Computed values

Task: estimate the r2SCAN+U result for MgNiO2 (R-3m).
Answer: density 5.18 g/cm^3 and decomposition energy (negative if stable) 10 meV per atom

Q: What does r2SCAN+rVV10 give for CdBr$_2$Cl$_3$ (P1, No. 1) (ISPIN = 1)?
A: The density is 3.75 g/cm^3 and the cohesive energy (E$_{coh}$) is 2.09 eV per atom.

Task: estimate the r2SCAN+rVV10 result for CuAuSeO$_4$ (P1, No. 1).
Answer: density 7.31 g/cm^3, decomposition energy (negative if stable) 56 meV per atom, cohesive energy (E$_{coh}$) 3.73 eV per atom and N(E$_F$) 0.05 per eV per atom

Task: estimate the r2SCAN result for CeCrCoB$_6$ (Imm2, No. 44).
Answer: density 6.43 g/cm^3, cohesive energy (E$_{coh}$) 6.01 eV per atom and N(E$_F$) 0.467 per eV per atom